Calculated properties

Ru2FeNi intermetallic (No. 12); GGA-PBEsol; ΔH_f 0.1 eV/atom
platinum tin silicide (Pt2SnSi) (No. 31); r²SCAN; ΔH_f -0.6 eV/atom
HfVO4 (I41md); GGA-PBEsol; ΔH_f -3.0 eV/atom
erbium praseodymium cobalt germanide (Er2PrCo2Ge2) (No. 57); GGA-PBE; ΔH_f -0.6 eV/atom